Computed values

crystal	space group	case	theory	remark	result
4H-SiC	P63mc	interstitial H next to interstitial H, 4H polytype, charge -1, spin 1/2, about C1 symmetry, nucleus: C with 4 Si at 1.88 to 1.95 Å and 1 H at 2.10 Å, 2.1 Å from the atom with the most spin	r²SCAN on HSE06 geometries	this charge is never the stable one; in a test radical the isotropic part was over 25% off the all-electron value	isotropic ¹³C hyperfine coupling constant 26.8 MHz; dipolar ¹³C hyperfine coupling constant T (A∥ = a_iso + 2T) 4.21 MHz
gaseous FeOF2	-	name: difluorooxoiron	r²SCAN-D4//ωB97X-D3(BJ)	not checked against measurements	vertical IP 11.38 eV; electron affinity (vertical) 2.83 eV; anion VDE 3.73 eV
amorphous form of Ga₂O₃	-	O atom (bonded to 3 Ga; 3.25 Å from the defect) at an O vacancy (charge +2; the missing O was bonded to 3 Ga; nearest metals Ga at 2.4 Å, Ga at 2.4 Å, Ga at 3.0 Å, Ga at 3.2 Å and Ga at 3.5 Å)	HSE06 on r²SCAN geometries	such values missed their lab check; a learned potential made the glass; includes a lasting rearrangement of the glass	C_Q(¹⁷O) 5.71 MHz
OH-terminated amorphous Al₂O₃ (7.2 OH nm⁻²)	-	reaction C3H9OSi* + H* → C3H10OSi at a full inhibitor layer of chlorotrimethylsilane (bound by SiMe3Cl + H* → SiC3H9* + HCl; 2.7 per nm²), 1.11 nm² cell	transition-state theory on r²SCAN+rVV10	this method missed its lab check on layers' densities and losses; one patch of a glass that a learned potential made; the slab has a lower form	250 °C desorption rate constant of the gaseous product, as log10(k/s⁻¹) 9.6
amorphous Ga-Zn-O with Ga:Zn = 1:2	-	O atom (bonded to 1 Ga and 2 Zn; 2.68 Å from the defect) at interstitial H (charge -1; as H on metal; nearest metals Zn at 1.6 Å, Zn at 1.8 Å, Ga at 2.8 Å, Ga at 2.9 Å and Ga at 3.1 Å)	HSE06 on r²SCAN geometries	such values missed their lab check; a learned potential made the glass; usually not the lowest form at this charge	C_Q(¹⁷O) 5.52 MHz
reaction RuF* + H* → Ru* + HF* on Ru/Si-terminated CsCl-type RuSi(110)	-	-	harmonic transition-state theory on rev-vdW-DF2	this method missed its lab check on barriers; the saddle is only one stage's, and another may be higher; DFT didn't follow the whole path	200 °C forward rate constant per site at unit coverages, log10(k/s⁻¹) 2.5; 300 °C forward rate constant per site at unit coverages, log10(k/s⁻¹) 4.6; 400 °C forward rate constant per site at unit coverages, log10(k/s⁻¹) 6.0; log10 of the backward rate constant in site⁻¹ s⁻¹ at 300 °C and unit coverages 12.5
gaseous IrMeF2	-	name: difluoro(methyl)iridium	B2GP-PLYP-D3(BJ)//ωB97X-D3(BJ)	not checked against measurements	vertical IP 9.93 eV; first adiabatic ionization energy 9.85 eV; electron affinity (vertical) 1.91 eV; electron affinity (adiabatic) 2.23 eV; anion VDE 2.53 eV
reaction Ru(EtCp)2(g) + 1/3 CH3CH(CH3)OH(g) → Ru(s) + 1/3 CH3C(CH3)O(g) + 14/3 CH3CCH(g)	-	-	r²SCAN+rVV10//rev-vdW-DF2	this method missed its lab check, putting depositions too far uphill	electronic contribution to the reaction energy 9.21 eV; Gibbs free energy of reaction at 200 °C and 1 bar partial pressure of each gas 5.32 eV; Gibbs free energy of reaction at 300 °C and 1 bar partial pressure of each gas 4.60 eV; Gibbs free energy of reaction at 400 °C and 1 bar partial pressure of each gas 3.89 eV
F at the Σ11 (113)[11̄0] symmetric tilt grain boundary in fcc Ir	-	1.17 solute atoms per nm²	r²SCAN	this method missed its lab check	strongest-binding-site segregation energy, relative to the most stable site in bulk Ir (negative if bound) -1.23 eV
non-crystalline SiOₓ of composition x = 1.75 (Si₄₀O₇₀ cell)	-	reaction Si-O + NH3 → Si-NH2 + H-O of one molecule with one Si-O bond, at one 1.63 Å bond picked as typical, with the attacked Si bonded to 3 O and 1 Si, and the leaving O to 2 Si at an angle of 147° to the bond	r²SCAN+rVV10	this method missed its lab check on reaction energies; the glass is a bond-switching model; other bonds change too; the attacked bond doesn't fully break	reaction energy relative to the gas-phase molecule and the pristine glass (negative = exothermic) 1.06 eV
(C, O)-codoped wurtzite Al₀.₇₅Sc₀.₂₅N (2.08% and 2.08% of anion sites, respectively)	-	stress-free, one quasi-random Al36Sc12CN46O cell	DFT-LDA	-	longitudinal acoustic velocity along c (open circuit) 9.03 km/s
substitutional F on the O site in amorphous In-Ga-O (In:Ga = 1:2)	-	at an O site originally bonded to Ga at 1.85 Å, In at 2.12 Å, In at 2.19 Å, Ga at 2.21 Å	HSE06 (relaxed in HSE06)	a learned potential made the glass; not checked against measurements; one site in one model; the ion has left its site, so it's more like an interstitial near a neutral vacancy	transition level (+1/-1) below Ec -0.54 eV
clean (1̄11) facet of m-ZrO₂	-	reaction Zr* + TiF4(g) → [1 Ti in Zr's place]* + ZrF4(g) at a top Zr atom (originally bonded to 6 O), 1.33 nm² cell	rev-vdW-DF2//r²SCAN+rVV10	not checked against measurements	reaction energy of the conversion 0.69 eV
dissociative electron attachment to gas-phase Sn(O)H yielding H⁻ and SnO	-	-	PBE0-D3(BJ)//ωB97X-D3(BJ)	not checked against measurements	0 K thermochemical limit for the reaction 0.30 eV
monoclinic HfO₂	-	Ruᵢ, charge -1, spin 1/2, about C1 symmetry, nucleus: O with 1 Ru at 2.11 Å and 4 Hf at 2.13 to 2.35 Å, 2.11 Å from the atom with the most spin	DD-PBE0 on HSE06 geometries	this charge is never the stable one	¹⁷O hyperfine coupling (Axx + Ayy + Azz)/3 -9.26 MHz; anisotropic ¹⁷O hyperfine coupling constant b (A∥ = a + 2b) -0.85 MHz; ¹⁷O nuclear quadrupole coupling e²Qq/h -2.66 MHz; Voronoi spin population of the atom 0.002 electrons
bare tungsten(110)	-	(cyclopentadienyl)tris(dimethylamido)hafnium adsorbed on a full inhibitor layer of trimethoxy(phenyl)silane (bound by SiPh(OMe)3 → SiC9H13O3* + ½ H2; 1.3 per nm²), less one molecule per cell,, 1.48 nm² cell, gas at 10 Pa	transition-state theory on optB88-vdW//r²SCAN+rVV10	not checked against measurements; with estimated vibrations	log10 of the equilibrium site occupancy (fraction of sites) by the intact molecule at 250 °C, neglecting reactions -4.0